Calculated properties

| formula | space group | method | mean distance from Nb to its 5 nearest neighbours [Å] | mean distance from Ta to its 5 nearest neighbours [Å] |
|---|---|---|---|---|
| monoclinic LiNbO₈Ta₂ | Cm | r2SCAN | 1.956 | 1.962 |
| monoclinic F₂NbO₈TaZr₂ | P2 | HSE06 | 1.932 | 1.939 |